Calculated properties

compound & system & functional & remark & mass-weighted atomic displacement between the relaxed 0 and -1 charge states [amu^½ Å] & largest shift in atomic position between the relaxed 0 and -1 charge states [Å] \\
\hline
ferroelectric orthorhombic hafnium oxide & Al atom occupying a Hf lattice site, net spin moment: 1 μB for charge 0, 0 μB for charge -1 & r2SCAN & the same atoms are lower as another defect & 2.92 & 0.18 \\